{"compound": "SnSi3O8", "space_group": "R3m", "system": "at 2.5 GPa", "method": "HSE06@PBE", "theoretical smallest direct gap [eV]": 5.275}